- tetragonal Ru2Al3 [I4/mmm, #139], Ru antisite on the Al site (RuAl), Wyckoff position 4e (Al): PBEsol + defect scattering theory (remark: not checked against measurements; it's magnetic in only some functionals) direction-averaged residual resistivity per atomic percent in the dilute limit 78.7 μΩ cm per at.%
- cubic iridium [Fm-3m, #225], P interstitial (P_i): RPBE + defect scattering theory (remark: spin-orbit coupling would change it) residual resistivity increase per at.% of defects, dilute limit 4.70 μΩ cm per at.%
- orthorhombic dinickel silicide [Pnma, #62], P interstitial (P_i): LAK + defect scattering theory (remark: not checked against measurements; may not be converged with the cell's size; a host atom left its site as it relaxed) direction-averaged residual resistivity per atomic percent in the dilute limit 32.9 μΩ cm per at.%
- cubic metallic silver [Fm-3m, #225], Cl interstitial (Cl_i): PBEsol + defect scattering theory residual resistivity increase per at.% of defects, dilute limit 7.27 μΩ cm per at.%
- CuAl2 [I4/mcm], Pt on Al's site: LAK + defect scattering theory (remark: not checked against measurements) direction-averaged residual resistivity per atomic percent in the dilute limit 8.50 μΩ cm per at.%
- hexagonal niobium disilicide [P6_222, #180], Ni substituting for Nb (NiNb): LAK + defect scattering theory (remark: not checked against measurements) direction-averaged residual resistivity per atomic percent in the dilute limit 89.7 μΩ cm per at.%
- cubic aluminium [Fm-3m, #225], substitutional Pd atom (PdAl): PBEsol + defect scattering theory residual resistivity increase per at.% of defects, dilute limit 2.25 μΩ cm per at.%
- cubic Al2Sc [Fd-3m, #227], Cl interstitial (Cl_i): RPBE + defect scattering theory (remark: not checked against measurements) residual resistivity increase per at.% of defects, dilute limit 32.4 μΩ cm per at.%
- monoclinic CuAl [C2/m, #12], off-center F on the Al site, Al(4i) site with dNN = 2.50 Å (to Cu), cell angle β = 125°: RPBE + defect scattering theory (remark: not checked against measurements) direction-averaged residual resistivity per atomic percent in the dilute limit 13.7 μΩ cm per at.%
- cubic molybdenum [Im-3m, #229], substitutional B atom (BMo): r2SCAN + defect scattering theory residual resistivity increase per at.% of defects, dilute limit 6.65 μΩ cm per at.%
- cubic cobalt monosilicide [P2_13, #198], In substituting for Co (InCo): r2SCAN + defect scattering theory (remark: not checked against measurements; only the initial slope, as a whole at.% may add far less; may not be converged with the cell's size) residual resistivity increase per at.% of defects, dilute limit 1580 μΩ cm per at.%
- CoSi2 [Fm-3m], interstitial Al: RPBE + defect scattering theory (remark: not checked against measurements; may not be converged with the cell's size) residual resistivity increase per at.% of defects, dilute limit 2.31 μΩ cm per at.%